First-principles data

According to PBE0, a pair made of aluminum at the hafnium position and silicon at the hafnium position (Al_Hf–Si_Hf) in HfO2 (hafnium oxide) (No. 29) (remark: the host may rearrange around Al_Hf–Si_Hf(+2); the host may rearrange around Al_Hf(+1)) has an Eb ((Al_Hf–Si_Hf)[2+] formed from Al_Hf[+] + Si_Hf[+], > 0 is attractive) of 0.72 eV.